formula & symmetry & case & functional & remark & result & expt. \\
\hline
BaHo₂FeS₅ & I4/mcm, no. 140 & - & DFT-r2SCAN & 4f moments left out; the magnetic order is undecided & site magnetic moment (max.) 3.22 Bohr magnetons; magnetization 0.24 T; magnitude of the spin polarization at the Fermi level 100 %; energy by which FM order is favored over the best competing order 1 meV per magnetic atom & - \\
wurtzite ZnSe & P63mc & - & DFT-HSE06 & - & computed minimum direct band gap 2.51 eV; computed band gap with SOC 2.37 eV & band gap = 2.8 eV (wurtzite, 0 K, direct), band gap = 2.8 eV (wurtzite, 300 K, direct) \\
PrCo2Ge2 & I4/mmm & (103) surface & DFT-r2SCAN & - & work function φ 4.05 eV & - \\
ordered Ba₀.₈Sr₀.₂ZrO₃ & R3̄m, no. 166 & - & DFT-r2SCAN & - & magnetic moment 0.00 μB per atom & - \\
RbNbSBr₄ & P4/n, no. 85 & - & DFT-r2SCAN & - & formation energy from the elements -1.29 eV atom⁻¹ & - \\
DyPd₂P₂ & I4/mmm, no. 139 & - & DFT-r2SCAN & - & crystallographic density D_x 8.88 g/cm³; E_compound − E_competing phases 29 meV per atom; total density of states (TDOS) at E_F 0.23 per eV per atom & - \\
Pd₃Te₈ & R3̄, no. 148 & (112̄0) surface & DFT-r2SCAN & - & surface energy σ 0.32 J m-2 & - \\
LaAsS & Pnma, no. 62 & elements: metals & r2SCAN+rVV10 & - & formation energy E_f of the most favorable swap defect between two different elements 4.69 eV & - \\
SrMg₂₄Zn₃Ni₄O₃₂ & I4/mmm, no. 139 & - & r2SCAN+U & - & formation energy from the elements -2.65 eV atom⁻¹ & - \\
rock salt ZrC & - & (1 0 0) surface & PET-MAD, on structures that it relaxed and DFT didn't & on (100), next to C and Zr & dissociative adsorption barrier of gas-phase H₂ (MLIP, on MLIP-relaxed structures) 0.43 eV; MLIP transition-state energy for H₂ dissociation on MLIP-relaxed structures 0.43 eV; machine-learned force field (MLFF) energy of side-by-side H₂ dissociation products at MLFF-optimized geometries 0.09 eV & - \\
Mn₂Ag₃ & P4/m, no. 83 & - & DFT-r2SCAN & - & formation energy from the elements 0.06 eV atom⁻¹ & - \\
La₁₀S₁₉ & P4₂/n, no. 86 & - & r2SCAN+rVV10 & - & formation energy from the elements -2.25 eV atom⁻¹ & - \\
HgZn₂Se₃ & Cc, no. 9 & - & r2SCAN+rVV10 & - & volume per atom 24.4 Å³/atom & - \\
NiGeO₃ & R3̄, no. 148 & - & r2SCAN+U & - & formation energy from the elements -1.66 eV atom⁻¹ & - \\
Mn2GaC MAX phase & P63/mmc & (10-10) surface & RPBE & - & N adsorption energy (RPBE) 0.33 eV & - \\
Mg2C3 & C2/m & interstitial Ni & DFT-r2SCAN & - & E_b of one added Ni atom -2.39 eV; excess volume of the cell with one added Ni atom over the pristine cell 18.4 Å³; change in the cell's net magnetic moment due to a single nickel interstitial 0.00 Bohr magnetons & - \\